PtIr3Ge2Si2 (Pm) by DFT (PBEsol) -> calculated energy band gap 0.00 eV
monoclinic CsGaSe3 (cesium gallium selenide) (P21/c), (010) face, 12.8 Å film by PBE0@PBE -> CBM depth below vacuum 1.75 eV
triclinic Sn2S2SeTe (P1), neutral Te vacancy (site 1 of 2), 24-atom cell, from the pure elements by PET-MAD-S 1.6 (machine-learned potential) (remark: doubtful: it includes the strain energy of another functional's geometry) -> energy of formation 0.84 eV
orthorhombic ordered NiGe0.5Si0.5 (Pmc21), (010) face, 11.5 Å film by DFT (PBEsol) -> DOS within ~0.2 eV of EF 0.530 states/eV per atom
hexagonal VMoN2 (vanadium molybdenum nitride) (P63/mmc), (10-10) face, 9.7 Å film by DFT (r2SCAN) -> DOS within ~0.2 eV of EF 0.553 states/eV per atom
triclinic LiZnPTe3Se (P1) by rev-vdW-DF2 (remark: doubtful: the cells may differ in a second way, such as a distortion that only some of them made, so their differences needn't come from the stated change) -> CBM effective mass 0.74 m_0
WMoSe3Te (P3m1), neutral Se-on-Mo antisite, 24-atom cell, from the pure elements by MACE-MPA-0 (machine-learned potential) (remark: doubtful: it includes the strain energy of another functional's geometry) -> energy of formation 4.21 eV
zinc blende Si0.5Ge0.5, substitutional In impurity at the Si site, 1 in 27 by DFT (r2SCAN) -> ΔE_sub 0.99 eV
Pt2Mo-type VNi2 (Immm) by DFT (r2SCAN) -> E_f -0.23 eV/atom
wurtzite MgO (P63mc), (11-20) surface, 6.6 Å film by MACE-MPA-0+D3(BJ) (machine-learned potential) -> E_surf 1.72 J m-2; vs experiment: MgO (Fm-3m): mean surface energy 1.04 J/m² (total surface energy, extrapolated to 0 K, heat of solution)
monoclinic Hf2TiSnO8 (hafnium titanium tin oxide) (P2) by DFT (r2SCAN) (remark: doubtful: it includes the strain energy of another functional's geometry) -> E_f -3.21 eV/atom
MoS2, neutral S-on-Mo antisite in a sheet, under -2.4% of biaxial strain in its plane, 36-atom cell by hybrid DFT (HSE06) -> CBM depth below vacuum 5.01 eV
trigonal Ga3P2As (P3m1), (11-20) face, 7.8 Å film by PBEsol+D3 -> ionization energy 5.24 eV
orthorhombic GeScBiSe2Te2 (Pmm2) by revTPSS (remark: doubtful: it includes the strain energy of another functional's geometry) -> ΔE_mix vs. Pmm2 GeSc2Se2Te2 and Pmm2 GeBi2Se2Te2 4.067 meV per atom
orthorhombic LiH2OBr (Cmcm), neutral Li vacancy (2-fold site), 40-atom cell by WC (remark: doubtful: the moment doesn't fit the electron count, so bands are partly filled on this k-mesh) -> total magnetic moment per cell 0.861 μB, max. atomic spin moment ms 0.121 μB
rhombohedral BiSb3 (bismuth antimonide) (R3m) by PET-MAD-S 1.6 (machine-learned potential) (remark: doubtful: it relaxed to a cell whose proportions differ from the given one's by over 8%) -> E_f -0.01 eV/atom
monoclinic cobalt monogermanide (C2/m), (100) face, 11.3 Å film by DFT (LDA) -> DOS within ~0.2 eV of EF 0.700 states/eV per atom
monoclinic NbMoS4 (niobium molybdenum sulfide) (Cm), freestanding sheet, 2 layers by PBE+D3(BJ) -> mean NN distance 2.418 Å, thickness t measured between outermost atomic centres 9.035 Å, mean interlayer distance 5.886 Å
trigonal Cd3Mg3S4Se2 (P3m1) by DFT (PBEsol) -> mean atomic volume 24.9 A^3/atom
Ge3STe2 (Cm), (010) surface, 4.0 Å film by DFT (PBEsol) -> mean NN distance 2.592 Å, height difference between the highest and lowest nuclei in the film 2.343 Å, closest atom–atom distance 2.408 Å
Hf2Zr2TiAlN6 (C2) by SevenNet-0 (machine-learned potential) -> speed of sound (shear waves, polycrystal) 3.703 km s⁻¹, Debye temperature derived from elastic moduli 550.2 K
Ga2PN (P-4m2) by DFT (r2SCAN) -> mean atomic volume 15.4 A^3/atom
AlSb (P3m1) by DFT (PBE) -> a 4.396 Å, cell parameter along the c axis 7.228 Å
trigonal ordered Mg0.5Zn0.5O (P3m1), (11-20) face, 6.6 Å film by PBEsol+D3 -> ionization energy 5.62 eV
In3Al2GaS6 (indium aluminum gallium sulfide), freestanding sheet by hybrid DFT (HSE06) (remark: doubtful: it includes the strain energy of another functional's geometry) -> E_mix (reference: InGaS2 and InAlS2 sheets of the same type) -4.036 meV per atom
rhombohedral Ga3PO7 (R3m) by DFT (PBE) -> calculated widest DOS gap near the Fermi level EF 3.442 eV, calculated E_gap (HOMO-LUMO) 3.442 eV
rhombohedral Al6C3N2 (R-3m), neutral C vacancy (4-fold site), 33-atom cell by DFT (PBE) (remark: doubtful) -> total magnetic moment per cell 0.367 μB, max. atomic spin moment ms 0.034 μB
tetragonal ZrO2 (zirconium oxide) (P42/nmc), (100) face, 9.0 Å film by DFT (r2SCAN) -> ionization energy 5.32 eV
rhombohedral ScTaC2 (scandium tantalum carbide) (R-3m), (11-20) face, 6.4 Å film by DFT (PBEsol) -> DOS within ~0.2 eV of EF 0.188 states/eV per atom
Ga2TeSe (P3m1), sheet, 1 layer by DFT (LDA) (remark: doubtful) -> ionization energy 5.46 eV
cubic ordered Cs0.75K0.25F (Pm-3m) by PET-MAD-S 1.6 (machine-learned potential) -> mean atomic volume 25.6 A^3/atom
hexagonal intermetallic TaCr2 (P63/mmc) by DFT (PBEsol) -> a 4.837 Å, cell parameter along the c axis 7.960 Å, D_calc 11.74 g cm⁻³, mean NN distance 2.534 Å, closest atom–atom distance 2.371 Å; vs experiment: a = 4.932, c = 8.082 Å (MgZn2 type (C14), quenched samples, X-ray diffraction), density 11.2 g/cm³ (C14)